BiB₃O₆ (Pca2₁)
functional: HSE06 with spin-orbit coupling
HSE06 direct–fundamental gap difference including SOC: 0.05 eV
SOC-induced band gap narrowing (HSE06): 1.08 eV

chalcopyrite BeSiP₂
functional: HSE06 with spin-orbit coupling
HSE06 direct–fundamental gap difference including SOC: 0.00 eV
SOC-induced band gap narrowing (HSE06): 0.02 eV

Ca₄Sn₃Te₇ (R3̄m)
functional: HSE06 with spin-orbit coupling
HSE06 direct–fundamental gap difference including SOC: 0.00 eV
SOC-induced band gap narrowing (HSE06): 0.23 eV

CsPaP₂ (R3̄m)
functional: HSE06 with spin-orbit coupling
HSE06 direct–fundamental gap difference including SOC: 0.08 eV
SOC-induced band gap narrowing (HSE06): 0.02 eV